Computed values

[rev-vdW-DF2] Ga4TeSeS2 (P3m1), Sb substituting for Te, 1 in 4 (remark: doubtful: the moment doesn't fit the electron count, so bands are partly filled on this k-mesh): net magnetic moment of the simulation cell (spin only) = 0.556 μB, highest spin magnetic moment among all atomic sites = 0.103 μB